Calculated properties

Task: estimate the MACE-MPA-0 (machine-learned potential) result for Zr3Zn2O (P4132).
Answer: longitudinal speed of sound in a polycrystal 5.429 km/s, transverse speed of sound in a polycrystal 2.940 km/s and elastic Debye temperature 383.2 K